Simulation summary

Within r²SCAN, Zn₃AgRh₂ (P4/mmm) is found to have a magnetic moment of 0.00 μB per atom.
ferrous selenate (FeSeO₄) (Cmcm) was studied in HSE, where its calculated band gap equals 2.79 eV.